Simulation summary

r2SCAN+rVV10 predicts that Hf(OtBu)4 adsorbed on Mo(110), with half a layer of O in threefold hollows (2×1) (coverage 0.55 per nm², intact) (remark: at best metastable, as a reacted form is lower in r2SCAN+rVV10) has a shortest bond from adsorbate O to surface Mo of 2.30 Å, a shortest bond from adsorbate Hf to surface O of 2.10 Å, a largest Δr(Hf–O) upon adsorption of 0.305 Å, a largest Δr(C–O) upon adsorption of 0.059 Å and a maximum adsorption-induced C–C bond length change of -0.014 Å.